Calculated properties

| crystal | symmetry | theory | result |
|---|---|---|---|
| monoclinic ordered Sr0.5Ca0.5Cd2Se3 | C2 | r²SCAN | average high-frequency dielectric constant 7.733; directionally averaged long-wavelength refractive index 2.781 |
| tetragonal ordered Mg0.25Hg0.25Zn0.5Se | I-42m | PET-OMat-S+D3(BJ) (machine-learned potential) | average volume per atom 25.0 Å³/atom |